r²SCAN+rVV10 gives C$_{15}$H$_{12}$ClN$_{3}$O [P$\bar{1}$] an elastic stiffness C44 of 7.0 GPa, an elastic stiffness C55 of 4.9 GPa, an elastic stiffness C66 of 4.4 GPa, an elastic stiffness C14 of -1.5 GPa, an elastic stiffness C15 of 1.5 GPa and an elastic stiffness C16 of -2.0 GPa.

r²SCAN+rVV10 gives C$_{14}$H$_{12}$B$_{2}$O$_{4}$ [P2$_{1}$/c] an elastic stiffness C11 of 13.9 GPa, an elastic stiffness C12 of 10.4 GPa, an elastic stiffness C13 of 4.1 GPa, an elastic stiffness C22 of 33.0 GPa, an elastic stiffness C23 of 2.0 GPa and an elastic stiffness C33 of 235 GPa.